First-principles data

According to v2-sregTM, AgNi<sub>2</sub>RhMg<sub>4</sub> in R-3m has a computed band gap of 0.00 eV.
At the r2SCAN+D3(BJ)+SOC level, YSiGe in P6/mmm (m/n superlattice, m = 4, n = 4) shows a formation energy of -0.55 eV/atom.
According to DFT (PBEsol), ScAlN2 in Pmc21 has a mean electron effective mass of 0.63 m_e.
According to DFT-LDA, TaPtSe4 in P-3m1 (2 + 2 superlattice) has a density of states within about 0.4 eV of the Fermi level of 0.351 states/eV per atom.
According to PET-OMat-S (machine-learned potential), AlIrBe<sub>4</sub> in F-43m has a shear modulus (Hill average) of 162.3 GPa, a Young's modulus (Hill average) of 379.3 GPa, an elastic constant C11 of 423.0 GPa, an elastic constant C12 of 74.42 GPa, an elastic constant C44 of 154.8 GPa and a highest zone-centre vibration of the computed cell of 787.4 cm⁻¹.
At the DFT (PBEsol) level, TaW3 in Fm-3m shows a density of states within about 0.4 eV of the Fermi level of 0.404 states/eV per atom.
At the PBEsol+DMFT level, beta1-Ni<sub>3</sub>Si shows a largest lasting moment of a d shell in the paramagnet of 0.066 μB, a largest instantaneous moment of a d shell of 1.002 μB and a mass enhancement of the quasiparticles of 1.478.
According to PET-MAD-S 1.6 (machine-learned potential), TiV3 in P4/nmm has a volume of 14.4 Å³/atom.